First-principles data

Crystal & Space group & System & Functional & Remark & Result & lab value \\
\hline
LaZnSbS & P4/nmm & - & DFT-PBE & - & average DOS within approximately ±0.2 eV of the Fermi level 0.127 states/eV per atom; G_Hill 12.03 GPa; VRH-averaged elastic modulus E 32.58 GPa; C11 62.23 GPa; C12 41.02 GPa; C13 29.89 GPa & - \\
fcc platinum & - & - & LAK & - & average DOS within approximately ±0.2 eV of the Fermi level 1.873 states/eV per atom; average Fermi velocity 3.998 10⁵ m/s; G_Hill 30.26 GPa; VRH-averaged elastic modulus E 86.57 GPa; C11 246.9 GPa; C12 188.3 GPa & shear modulus = 61 GPa (fcc, commercial purity), Young's modulus = 168 GPa (isotropic), C11 = 346.7 GPa (single crystal, 300 K), C12 = 250.7 GPa (fcc, 298 K) \\
Ni2NBr & P3m1 & at 10 GPa & DFT-PBEsol & - & average DOS within approximately ±0.2 eV of the Fermi level 0.941 states/eV per atom & - \\
NiSiC & F-43m & - & DFT-r2SCAN & - & average DOS within approximately ±0.2 eV of the Fermi level 0.270 states/eV per atom; average Fermi velocity 4.883 10⁵ m/s & - \\
NaY2ScS4 & C2/m & +1.5% uniaxial strain along [010] & DFT-PBE & doubtful: the average over energy may be far from the value at the Fermi level itself, and can even change the other way & average DOS within approximately ±0.2 eV of the Fermi level 0.356 states/eV per atom & - \\
shandite-type Ni3Sn2S2 & - & - & DFT-r2SCAN & - & average DOS within approximately ±0.2 eV of the Fermi level 0.431 states/eV per atom & - \\
WNbS3Se & P3m1 & on the lattice of WVS3Se & DFT-PBE & - & average DOS within approximately ±0.2 eV of the Fermi level 0.429 states/eV per atom & - \\
ordered PtGe0.5Si0.5 & Pmn2_1 & - & DFT-PBEsol & - & average DOS within approximately ±0.2 eV of the Fermi level 0.236 states/eV per atom & - \\